Q: What does r2SCAN+rVV10 give for the band of the symmetric C-H stretch of CH3 bonded to Hf (one mode per cell) at the reacting site after the step O-H* + Hf(MeCp)2Me(OMe) → O-Hf(MeCp)Me(OMe)* + MeCpH on low-cristobalite SiO₂(101) (single-silanol coverage: 4.9 nm⁻²) (supercell cross-section 1.6 nm²) (remark: not checked against measurements; the product may have lower forms)?
A: The infrared intensity (per cell, field normal to the surface) is 0.0 km/mol.

Task: estimate the GGA-PBEsol result for the band of the C-C stretch of CH bonded to two C (mixed with the bend of CH bonded to two C; the highest in wavenumber of 3 such; 2 modes per cell) at the reacting site after the step O-H* + SiPh(OMe)3 → O-SiPh(OMe)2* + MeOH on hydroxylated α-Al₂O₃(0001) (15.3 bridging OH/nm²) (supercell cross-section 1.4 nm²) (remark: not checked against measurements; the product may have lower forms; rough, from few k-points).
Answer: infrared intensity (per cell, summed over both in-plane directions) 2.9 km/mol

Task: estimate the rev-vdW-DF2 result for the band of the torsion of OH bonded to Ti (mixed with the bend of OH bonded to Ti; the higher in wavenumber of 2 such; one mode per cell) on hydroxylated anatase TiO₂(001) with 4.7 terminal OH groups per nm² (supercell cross-section 1.3 nm²) (remark: not checked against measurements; the real surface's full reconstruction is left out).
Answer: infrared intensity (per cell, field normal to the surface) 0.2 km/mol

Q: What does rev-vdW-DF2 give for the band of the less bonded N-H stretch of hydrogen-bonded NH2 bonded to Hf and Si (one mode per cell) at the reacting site before the step N-HfCl2(NH2)* + NH3 → N-HfCl(NH2)2* + HCl (earlier: HfCl4 binds at N-H and loses Cl as HCl, then NH3 replaces the grafted group's Cl with NH2, releasing HCl) on β-Si₃N₄(0001) with surface densities of 6.0 nm⁻² for NH₂ and 6.0 nm⁻² for NH (supercell cross-section 1.5 nm²) (remark: not checked against measurements)?
A: The infrared intensity (per cell, field normal to the surface) is 10 km/mol.

Task: estimate the GGA-PBEsol result for the band of the antisymmetric N-H stretch of NH2 bonded to Si (2 modes per cell) at the reacting site before the step N-H* + Hf(NEtMe)4 → N-Hf(NEtMe)3* + HNEtMe on Si(100)-(2×1) surface made up of H–Si–Si–NH₂ dimers with all NH₂ groups on one side of the row (supercell cross-section 1.2 nm²) (remark: not checked against measurements; rough, from few k-points).
Answer: infrared intensity (per cell, summed over both in-plane directions) 130 km/mol

Q: What does GGA-PBEsol give for the band of the bend of CH bonded to two C and Ru (mixed with the skeletal bend at Ru bonded to 10 C; skeletal bend at CH bonded to two C and two Ru; the 6th highest in wavenumber of 6 such; one mode per cell) at the reacting site after the step RuCp2 → C10H9Ru* + H* (RuCp2 dissociates at a C-H bond of a ring) on clean (0001) surface of ruthenium (supercell cross-section 1.0 nm²) (remark: not checked against measurements; the product may have lower forms)?
A: The infrared intensity (per cell, field normal to the surface) is 0.1 km/mol.

Task: estimate the rev-vdW-DF2 result for the band of the rock of CH3 bonded to N (mixed with the rock of CH3 bonded to C; the lower in wavenumber of 2 such; 2 modes per cell) at the reacting site after the step Ge-H* + Hf(NEtMe)4 → Ge-NEtMe* + HfH(NEtMe)3 on H-passivated Ge(100)-2×1 surface made up of H–Ge–Ge–H dimers (supercell cross-section 1.3 nm²) (remark: not checked against measurements; the product may have lower forms).
Answer: infrared intensity (per cell, field normal to the surface) 0.6 km/mol

Task: estimate the rev-vdW-DF2 result for the band of the skeletal bend at CH bonded to two C and three Mo (the highest in wavenumber of 5 such; one mode per cell) at the reacting site after the step Pt(MeCp)Me3 → Pt(MeCp)Me2* + Me* on clean (110) surface of molybdenum (supercell cross-section 1.1 nm²) (remark: not checked against measurements; other bonds also changed, which the equation doesn't show; the product may have lower forms).
Answer: infrared intensity (per cell, field normal to the surface) 0.3 km/mol

Task: estimate the r2SCAN+rVV10 result for the band of the W-F stretch of F bonded to W (mixed with the bend of OH bonded to two Zn; the lower in wavenumber of 2 such; one mode per cell) at the reacting site before the step O-H* + O-WF5* → (O)2WF4* + HF (earlier: WF6 binds at O-H and loses F as HF) on amorphous InGaZnO4 with 6.9 OH per nm² (1.2 nm² cell) (remark: not checked against measurements; one small patch, and a learned potential made the glass).
Answer: infrared intensity (per cell, field normal to the surface) 5.8 km/mol

Q: What does r2SCAN+rVV10 give for the band of the skeletal bend at CH bonded to two C and Ru (mixed with the antisymmetric Ru-C stretch of CH bonded to two C and Ru; 2 modes per cell) at the reacting site after the step O-H* + RuCp2 → O-Ru(C5H5)* + CpH on OH-covered monoclinic HfO₂(1̄11) (2.3 terminal OH nm⁻², 2.3 bridging OH nm⁻²) (supercell cross-section 1.3 nm²) (remark: not checked against measurements; the product may have lower forms)?
A: The infrared intensity (per cell, field normal to the surface) is 16 km/mol.

Q: What does r2SCAN+rVV10 give for the band of the antisymmetric C-H stretch of CH2 bonded to two Ir (one mode per cell) at the reacting site after the step Me* → CH2* + H* (earlier: Me is adsorbed alone) on clean (111) surface of iridium (supercell cross-section 1.0 nm²) (remark: not checked against measurements; other bonds also changed, which the equation doesn't show; the product may have lower forms)?
A: The infrared intensity (per cell, field normal to the surface) is 0.0 km/mol.

Q: What does rev-vdW-DF2 give for the band of the Ru-O stretch of O bonded to Ru (one mode per cell) at the reacting site after the step RuO4 → RuO3* + O* on clean (111) surface of copper (supercell cross-section 0.9 nm²) (remark: not checked against measurements; the product may have lower forms)?
A: The infrared intensity (per cell, field normal to the surface) is 94 km/mol.